DFT results

Q: What does r2SCAN give for an O atom (bonded to 1 In and 2 Ga; 3.16 Å from the defect) at an O vacancy with one H 2.7 Å away (charge -1; as H on metal; the missing O was bonded to 1 Ga and 2 Zn; the metals nearest to the vacant site are Ga at 1.4 Å, Zn at 1.8 Å, Ga at 2.9 Å, Zn at 3.4 Å and Ga at 3.7 Å) in low-density amorphous InGaZnO4 (5.53 g/cm³) (remark: such values missed their lab check; a learned potential made the glass; metals trap two of the electrons, and in HSE06 such forms are almost never as stable as charge +1)?
A: The ¹⁷O QCC (C_Q) is 5.55 MHz and the EFG tensor asymmetry is 0.23.

Task: estimate the r2SCAN result for an O atom (bonded to 4 Zn at 1.96 to 2.04 Å) (the higher in coupling of 2 such) in amorphous In-Zn-O with In:Zn = 1:5 (defect-free quenched configuration #5) (remark: such values missed their lab check; a learned potential made the glass).
Answer: ¹⁷O QCC (C_Q) -2.54 MHz and EFG tensor asymmetry 0.63

Task: estimate the r2SCAN result for an O atom (bonded to 1 In and 2 Ga; 2.60 Å from the defect) at an O vacancy with one H 4.3 Å away (charge -1; as H on metal; the missing O was bonded to 1 In and 2 Ga; the metals nearest to the vacant site are Ga at 1.6 Å, Ga at 1.7 Å, In at 1.8 Å, Ga at 2.7 Å and Ga at 4.2 Å) in amorphous In-Ga oxide (In:Ga = 1:1) (remark: such values missed their lab check; a learned potential made the glass; metals trap two of the electrons, and in HSE06 such forms are almost never as stable as charge +1).
Answer: ¹⁷O QCC (C_Q) 4.54 MHz and EFG tensor asymmetry 0.37

Q: What does r2SCAN give for an O atom (bonded to 3 In and 1 Zn at 2.00 to 2.42 Å) in amorphous mixed oxide of indium, gallium and zinc in the atomic proportions 5:1:3 (defect-free quenched configuration #6) (remark: such values missed their lab check; a learned potential made the glass)?
A: The ¹⁷O QCC (C_Q) is 2.61 MHz and the EFG tensor asymmetry is 0.82.

Q: What does HSE06 on r2SCAN geometries give for an O atom (bonded to 2 Ga and 1 Zn; 2.48 Å from the defect) at an O vacancy holding two H (charge +2; as one H on metal and a hydroxyl; the missing O was bonded to 2 Ga and 1 Zn; nearest metals Ga at 1.7 Å, Zn at 2.0 Å, Ga at 2.5 Å, Zn at 2.9 Å and Ga at 3.1 Å) in amorphous Ga-Zn-O with Ga:Zn = 2:1 (remark: such values missed their lab check; a learned potential made the glass; includes a lasting rearrangement of the glass)?
A: The ¹⁷O QCC (C_Q) is 5.67 MHz.

Q: What does LAK on r2SCAN geometries give for an O atom (bonded to 3 In and 1 Ga; 2.75 Å from the defect) at interstitial H (charge -1; as a hydroxyl; nearest metals Ga at 2.3 Å, In at 2.7 Å, Zn at 2.7 Å, In at 2.9 Å and In at 3.0 Å) in amorphous mixed oxide of indium, gallium and zinc in the atomic proportions 2:1:3 (remark: such values missed their lab check; a learned potential made the glass; the structure isn't a minimum in HSE06; it may ionize in a larger cell; metals trap two of the electrons, and in HSE06 such forms are almost never as stable as charge +1)?
A: The ¹⁷O QCC (C_Q) is 1.63 MHz.

Q: What does HSE06 on r2SCAN geometries give for an O atom (bonded to 1 Ga and 3 Zn at 1.94 to 2.05 Å) in amorphous Ga-Zn oxide (Ga:Zn = 1:5) (defect-free, quenched sample 3) (remark: such values missed their lab check; a learned potential made the glass)?
A: The ¹⁷O QCC (C_Q) is -2.63 MHz.

Task: estimate the r2SCAN result for an O atom (bonded to 2 Ga and 1 Zn at 1.84 to 2.11 Å) in amorphous Ga-Zn-O with Ga:Zn = 5:1 (defect-free quenched configuration #4) (remark: such values missed their lab check; a learned potential made the glass).
Answer: ¹⁷O QCC (C_Q) 3.78 MHz and EFG tensor asymmetry 0.47